MgGeP2(101) [I-42d]/ZnSe(110) [F-43m], fit 2 by r²SCAN+rVV10 → work of separation 0.671 J/m², shortest distance across 2.32 Å, interface dipole -0.824 eV
Sr3P2O8(01-15) [R-3m]/SrZn2As2(10-11) [P-3m1] by r²SCAN+rVV10 → work of separation 0.646 J/m², shortest distance across 2.08 Å, interface dipole -0.307 eV